Task: estimate the RPBE//rev-vdW-DF2 result for HCO adsorbed on Ru(0001) precovered with 2.9 tmm per nm² (1.02 nm² cell, tmm: trimethylenemethane) (remark: the same calculation in rev-vdW-DF2 missed its lab check on clean surfaces; an adsorbed state may be short-lived).
Answer: E_f [CH4(g)/H2O(g)/H2(g) reference] 2.55 eV and change in adsorption energy relative to the clean surface (positive = weaker binding) 0.67 eV

Q: What does RPBE//rev-vdW-DF2 give for C adatom on Ir(111) precovered with 5.8 O atoms per nm² (in-plane cell area 1.03 nm²) (remark: the same calculation in rev-vdW-DF2 missed its lab check on clean surfaces)?
A: The reaction energy of formation from gaseous CH4 and gaseous H2 is 2.28 eV and the change in adsorption energy relative to the clean surface (positive = weaker binding) is 0.54 eV.